DFT results

Mg3Si2, thin (100)-oriented layer, ~8 Å thick, outermost Mg replaced by Li
functional: PBEsol
⟨dNN⟩: 2.574 Å
distance between the outermost atomic planes: 6.513 Å
distance from a substituted site to the nearest host atom in the film: 2.615 Å